Simulation summary

HSE06@PBE gives the (010) facet of orthorhombic ordered Cd<sub>0.5</sub>Zn<sub>0.5</sub>S<sub>0.5</sub>Se<sub>0.5</sub> [Pmc2<sub>1</sub>] (d<sub>slab</sub> = 7.0 Å) a CBM depth below vacuum of 3.75 eV. hybrid DFT (HSE06) predicts that the (11-20) facet of rhombohedral AlCdInO<sub>4</sub> [R3m] (d<sub>slab</sub> = 6.7 Å) has a CBM depth below vacuum of 4.43 eV. DFT-PBE gives the (100) facet of orthorhombic ordered Si<sub>0.5</sub>Ge<sub>0.5</sub> [Pmma] (hydrogen-terminated film, 4.0 Å thick) a CBM depth below vacuum of 2.91 eV. PBE+D3 gives a 2D form of rhombohedral ordered In<sub>0.5</sub>Ga<sub>0.5</sub>S<sub>0.5</sub>Se<sub>0.5</sub> [R3m] (3 monolayers) (remark: doubtful) a CBM depth below vacuum of 4.05 eV.